Calculated properties

surface reaction CH3C(CH)CHC(CH2)CH3(ads) + O(ads) → CH3C(CH)CHC(CH)CH3(ads) + OH(ads) on Ru(10-15) by harmonic transition-state theory on optB88-vdW//rev-vdW-DF2 (remark: the same calculation in rev-vdW-DF2 missed its lab check on barriers) => log10 of the forward rate constant in s⁻¹ (200 °C, per site at unit coverages) -2.3, log10 of the forward rate constant in s⁻¹ (300 °C, per site at unit coverages) 0.4, log10 of the forward rate constant in s⁻¹ (400 °C, per site at unit coverages) 2.2, log10 of the backward rate constant in s⁻¹ (300 °C, per site at unit coverages) 0.5